Simulation summary

clean GaSb (110), reaction Be (adatom) + Ga (top layer) → Be (top layer) + Ga (adatom) (incorporation of an adatom), surface cell area 1.58 nm² by r²SCAN+rVV10 → Bader charge of the Be atom in the top layer 1.49 e
clean InN (10-10), neutral Be atom on In's site, surface cell area 1.61 nm² by r²SCAN+rVV10 → net atomic charge of Be from Bader analysis, top layer 1.73 e, net atomic charge of Be from Bader analysis, second layer 1.74 e, net Bader charge on the Be atom in the third atomic layer 1.74 e, Bader charge of the Be atom in the fourth atomic layer 1.74 e, Bader charge of Be in the sixth atomic layer 1.74 e